compound & space group & case & theory & remark & band gap at the r2SCAN maximum stress [eV] \\
\hline
BAs & F-43m & under a constant hydrostatic tension of 2 GPa, in tension along [111], other stresses relaxed, stress and strain counted from the hydrostatic state & HSE06 on r²SCAN geometries & on a coarse k-mesh that may miss the band edges & 1.16 \\